Calculated properties

At the EV93 level, a (11-20)-oriented Br6KNaTe surface (P312) (film thickness 11.0 Å) shows an ionization energy of 5.8 eV.